formula	symmetry	case	method	result
SnPtS₂Se₂	Pm, No. 6	external pressure of 8 GPa	DFT (LDA)	theoretical band-gap energy 0.00 eV
ordered Ge₀.₆₂₅Si₀.₃₇₅	P3m1, No. 156	-2.4% uniaxial strain parallel to [112̄0]	Tersoff (force field)	volume per atom 21.3 Å³/atom